First-principles data

At the HSE06 ΔSCF on r2SCAN geometries level, an O atom (neighbours Ga at 1.84 Å (which has 4 O), In at 2.05 Å (4 O), In at 2.20 Å (6 O)) in melt-quenched amorphous InGaZnO$_4$ (quench rate 270 K/ps) (defect-free, quenched sample 2) (remark: not checked against measurements; a learned potential made the glass) shows a ΔBE(O 1s) relative to the O mean in the defect-free film of 0.29 eV.